DFT results

According to r2SCAN, a magnesium substitutional on titanium (site 2 of 2) in Ni3Ti-type Pt3Ti (1 in every 12 substituted) has an a of 5.552 Å, a unit-cell parameter c of 9.032 Å, a mean distance between the dopant and its 12 nearest neighbours of 2.808 Å and a relative change in mean atomic volume of -0.028 %. According to HSE06, SrO3 (Aea2) has an a of 6.076 Å, a lattice parameter b of 6.412 Å, a unit-cell parameter c of 5.951 Å, a calculated density of 3.885 g/cm3, an average nearest-neighbor distance of 1.709 Å and an average distance between Sr and its 12 nearest neighbours of 2.813 Å. According to HSE06, monoclinic Al2Ga3N2P3 (#8) has an a of 11.95 Å, a lattice parameter b of 3.559 Å, a unit-cell parameter c of 8.741 Å, a calculated density of 3.977 g/cm3, an average nearest-neighbor distance of 2.067 Å and an angle β between the conventional lattice vectors a and c of 120.4 deg. In experiments on AgInSe2 (R-3m), a = 3.947, c = 19.884 Å (α-NaFeO2 type, 300 K, metastable high-pressure phase at 1 bar). According to PBEsol, rhombohedral AgInSe2 (#166) has an a of 3.941 Å and a unit-cell parameter c of 19.33 Å. At the r2SCAN level, trigonal CdCl6CsV (#149) shows an a of 6.573 Å and a unit-cell parameter c of 7.787 Å. According to HSE06, Zr6O11 (Pmm2) has an a of 3.576 Å, a lattice parameter b of 3.589 Å and a unit-cell parameter c of 15.53 Å. At the r2SCAN level, monoclinic LaRhSn2 (#11) shows an a of 4.466 Å, a lattice parameter b of 7.398 Å, a unit-cell parameter c of 6.183 Å, a calculated density of 8.357 g/cm3, an average nearest-neighbor distance of 2.828 Å and an average distance between La and its 13 nearest neighbours of 3.469 Å. According to HSE06, orthorhombic Al3P2Sb (#44) has an a of 4.028 Å, a lattice parameter b of 12.08 Å, a unit-cell parameter c of 5.695 Å, a calculated density of 3.171 g/cm3, an average nearest-neighbor distance of 2.416 Å and a closest atom–atom distance of 2.376 Å. According to r2SCAN, an iodine substitutional on selenium in triclinic C4CdHgN4Se4 (#1) (1 in every 8 substituted) has an a of 4.702 Å, a lattice parameter b of 8.843 Å, a unit-cell parameter c of 8.846 Å, an average distance from the dopant site to its nearest neighbor of 2.025 Å and a relative change in mean atomic volume of 5.114 %. At the r2SCAN level, Hf5ZrC3N3 (P3m1) shows an a of 3.252 Å and a unit-cell parameter c of 15.93 Å. At the r2SCAN level, a palladium substitutional on bismuth (6-fold site) in triclinic BiO2 (#2) (1 in every 12 substituted) shows an a of 5.123 Å, a lattice parameter b of 5.550 Å, a unit-cell parameter c of 6.620 Å, a mean distance between the dopant and its 6 nearest neighbours of 2.002 Å and a relative change in mean atomic volume of -2.879 %. At the PBEsol level, triclinic Co2NiPd3 (#1) shows an a of 2.648 Å, a lattice parameter b of 4.566 Å, a unit-cell parameter c of 6.837 Å, a calculated density of 10.77 g/cm3, an average nearest-neighbor distance of 2.500 Å and an average distance between Pd and its 12 nearest neighbours of 2.646 Å.